Simulation summary

BaF6Pb (space group R-3m), neutral F vacancy, calculated in a cell of 24 atoms / HISS / computed electronic gap between occupied and empty levels 2.033 eV / net spin magnetisation per cell 1 Bohr magnetons / largest on-site spin moment 0.208 Bohr magnetons
CGe4Si7 (space group R3) / GFN1-xTB (tight binding) / computed electronic gap between occupied and empty levels 0.158 eV
SrAgCrSe3 (space group P21/m), Pt substituting for Ag, 1 in 4 / r2SCAN+rVV10 / computed electronic gap between occupied and empty levels 0.000 eV
GeIn6N8Zn (space group Pm), Cd on the In site (site 6 of 6), 1 out of 12 / hybrid DFT (HSE06) (remark: doubtful: the moment doesn't fit the electron count, so bands are partly filled on this k-mesh) / computed electronic gap between occupied and empty levels 0.000 eV / net spin magnetisation per cell 0.500 Bohr magnetons / largest on-site spin moment 0.208 Bohr magnetons
CaGeSr (space group P31m), La on the Sr site, 1 out of 9 / hybrid DFT (HSE06) / computed electronic gap between occupied and empty levels 0.000 eV
ScAlO3 perovskite (space group Pnma), Te substituting for Al, 1 in 8 / DD-RSH-CAM / computed electronic gap between occupied and empty levels 2.738 eV / net spin magnetisation per cell 1 Bohr magnetons / largest on-site spin moment 0.195 Bohr magnetons
CrCu2Se4 (space group I-42m), neutral Cu vacancy, calculated in a cell of 35 atoms / rVV10 / computed electronic gap between occupied and empty levels 0.000 eV
Al4AsGaP4 (space group Cm), neutral P vacancy (site 1 of 4), calculated in a cell of 30 atoms / HSE12 / computed electronic gap between occupied and empty levels 0.000 eV
AsIn8P6Sb (space group Pm), neutral Sb-on-In antisite defect (site 3 of 8), calculated in a cell of 32 atoms / BLYP+D3 / computed electronic gap between occupied and empty levels 0.000 eV
Hg6SSe2Te3 (space group P1), Sb on the Te site (site 1 of 3), 1 out of 9 / hybrid DFT (HSE06) / computed electronic gap between occupied and empty levels 0.000 eV
Sb4Th3 (space group I-43d), Te on the Sb site, 1 out of 16 / N12 / computed electronic gap between occupied and empty levels 0.000 eV
AlInSe2 (space group Cc), As on the Se site (site 2 of 2), 1 out of 16 / hybrid DFT (HSE06) (remark: doubtful: a missing or small moment may come from starting with too little spin, or none) / computed electronic gap between occupied and empty levels 0.000 eV
Cl2Co3O10Se4 (space group C2/m), Cr on the Co site (site 2 of 2), 1 out of 6 / DFT (r2SCAN) / computed electronic gap between occupied and empty levels 0.000 eV
SeSn (space group I4/mmm) / DFT (LDA) / computed electronic gap between occupied and empty levels 0.000 eV
HgSeTe2Zn2 (space group P3m1) / PBEsol+D3 / computed electronic gap between occupied and empty levels 0.000 eV
Hf2O8TiV (space group Pmmm), neutral Ti-on-Hf antisite defect (site 2 of 2), calculated in a cell of 36 atoms / hybrid DFT (HSE06) / computed electronic gap between occupied and empty levels 2.403 eV / net spin magnetisation per cell 3 Bohr magnetons / largest on-site spin moment 0.911 Bohr magnetons
KH3Cu2S2O10 (space group C2/m), neutral O vacancy (site 3 of 4), 36-atom cell / hybrid DFT (HSE06) / computed electronic gap between occupied and empty levels 2.829 eV / net spin magnetisation per cell 4 Bohr magnetons / largest on-site spin moment 0.775 Bohr magnetons
RbNaPb2As2 (space group P3m1), Bi substituting for Pb (site 2 of 2), 1 in 8 / DFT (PBEsol) / computed electronic gap between occupied and empty levels 0.000 eV
AsCdSbSn (space group Cc) / hybrid DFT (HSE06) / computed electronic gap between occupied and empty levels 0.156 eV
orthorhombic BeN2Si (space group Pna2_1), Cr on the Si site, 1 out of 8 / DFT (PBEsol) / computed electronic gap between occupied and empty levels 1.297 eV
FeI4Rb2 (space group P2_1) / hybrid DFT (HSE06) / computed electronic gap between occupied and empty levels 3.378 eV / largest on-site spin moment 3.648 Bohr magnetons
PbSe2 (space group I4/mcm), vanadium on the Pb site, V doping level: 25% / PBEsol+U (remark: doubtful: the moment doesn't fit the electron count, so bands are partly filled on this k-mesh) / computed electronic gap between occupied and empty levels 0.000 eV
Cu4GdIn (space group F-43m), Ca on the Gd site, 1 out of 4 / PBEsol+SOC / computed electronic gap between occupied and empty levels 0.000 eV
PdSe2 (space group Pbca), In on the Pd site, 1 out of 8 / hybrid DFT (HSE06) / computed electronic gap between occupied and empty levels 0.000 eV
MgS2Te2Zn3 (space group P3m1), Al on the Mg site (next to 3 S and 1 Te), 1 out of 6 / hybrid DFT (HSE06) / computed electronic gap between occupied and empty levels 0.000 eV
Cd2HgSeTe2 (space group Cm), Cl substituting for Se, 1 in 6 / DFT (LDA) / computed electronic gap between occupied and empty levels 0.000 eV
O4SiZr (space group I4_1/amd), Sb on the Zr site, 1 out of 8 / HSE12s / computed electronic gap between occupied and empty levels 1.302 eV / net spin magnetisation per cell 1 Bohr magnetons / largest on-site spin moment 0.295 Bohr magnetons
GeLi4Mg2Si (space group Cmm2), neutral F interstitial defect, calculated in a cell of 32 atoms / DFT (PBEsol) / computed electronic gap between occupied and empty levels 0.000 eV
rocksalt CdSe, Co on the Cd site, 1 out of 16 / DFT (r2SCAN) / computed electronic gap between occupied and empty levels 0.000 eV
BaCa2MgO8Si2 (space group P-3), Sb on the Si site, 1 out of 6 / DD-RSH-CAM / computed electronic gap between occupied and empty levels 3.835 eV / net spin magnetisation per cell 1 Bohr magnetons / largest on-site spin moment 0.296 Bohr magnetons
Al3N8Sc5 (space group P2/m), C on the N site (site 2 of 4), 1 out of 16 / DFT (PBEsol) / computed electronic gap between occupied and empty levels 0.000 eV
Al3As4In4Sb3 (space group Cm), neutral Al-on-As antisite defect (site 2 of 4), calculated in a cell of 42 atoms / DFT (PBEsol) (remark: doubtful: it relaxed to a cell whose proportions differ from the given one's by over 8%) / computed electronic gap between occupied and empty levels 0.000 eV